DFT results

Task: estimate the r2SCAN result for ordered MnAu₅Al₀.₅In₀.₅ (I4/mmm).
Answer: magnetic moment 0.68 μB/atom